gas-phase MoOF$_4$ + AlH$_3$ ligand-exchange product complex before dissociation into MoH(O)F$_3$ and AlH$_2$F, singlet
functional: ωB97X-V
Mo···Al separation in the additional bonding contact between the reactants: 3.01 Å
Mayer bond order of the additional Mo–Al bond between the two reactants: 0.21
Mo···H separation in the additional bonding contact between the reactants: 1.75 Å
Mayer bond order of the additional Mo–H bond between the two reactants: 0.70
F···Al separation in the additional bonding contact between the reactants: 1.72 Å
Mayer bond order of the additional F–Al bond between the two reactants: 0.81

reaction intermediate of MoOCl$_4$ + AlH(CH$_3$)$_2$ → MoH(O)Cl$_3$ + Al(CH$_3$)$_2$Cl (ligand exchange, gas phase), singlet, with both the old and the new bonds
functional: ωB97X-V
Mo···Al separation in the additional bonding contact between the reactants: 3.30 Å
Mayer bond order of the additional Mo–Al bond between the two reactants: 0.14
total Hirshfeld charge of the reactant 1 fragment: -0.13 e